Computed values

GaRhRuTa in No. 119 was studied in PBEsol, where its formation energy equals -0.6 eV per atom.
Within PBEsol+D3(BJ), neutral S<sub>Se</sub> in AlPS<sub>2</sub>Se<sub>2</sub> in No. 16 (24-atom simulation cell, with respect to the elemental phases) (remark: doubtful: it includes the strain energy of another functional's geometry) is found to have a formation energy of -0.6 eV.
Neutral V<sub>S</sub> (site 2 of 2) in CrMn<sub>2</sub>GeS<sub>6</sub> in No. 146 (30-atom simulation cell, with respect to the elemental phases) was studied in HSE06 (remark: doubtful: it includes the strain energy of another functional's geometry), where its formation energy equals 0.5 eV.
Co<sub>Ni</sub> in NiRh<sub>3</sub>Ca<sub>2</sub> in No. 166 (substituted fraction x = 1/4) was studied in HSE06, where its density of states within about 0.4 eV of the Fermi level equals 0.344 states/eV per atom, its spin polarisation near the Fermi level equals -31.51 %, its net spin moment of the cell equals 9.434 μB and its largest spin moment on one atom equals 2.059 μB.
The (0001) face of tin ditelluride (SnTe<sub>2</sub>) in No. 164 (t<sub>film</sub> = 22.8 Å) was studied in HISS (remark: doubtful: it includes the strain energy of another functional's geometry), where its surface energy equals 0.0 J/m².
The (101) surface of Hf3RhCu2 in P4/mmm (9.2 Å film) was studied in HSE12 (remark: doubtful: it includes the strain energy of another functional's geometry), where its surface energy equals 1.9 J/m².
Within rev-vdW-DF2, a sheet of 6H-PbI2 in P3m1 (2 layers) is found to have an electron affinity of 4.1 eV.
Within PBEsol, Sn<sub>Te</sub> in chalcopyrite silver aluminum telluride (substituted fraction x = 1/16) is found to have a substitution energy of 1.9 eV.